At the PBEsol, with HSE06's band energies level, Bi1 O3 Pr1 (space group R3c, no. 161) shows a weighted electron mobility, the mobility times the density-of-states mass to the power 3/2 of 62 cm²/(V s) and an electron mobility along c of 15 cm²/(V s).

At the PBEsol, with HSE06's band energies level, Bi3 O6 Sm1 (space group R3, no. 146) shows a weighted electron mobility, the mobility times the density-of-states mass to the power 3/2 of 86 cm²/(V s) and an electron mobility along c, where the crystal is tetragonal, trigonal or hexagonal of 10 cm²/(V s).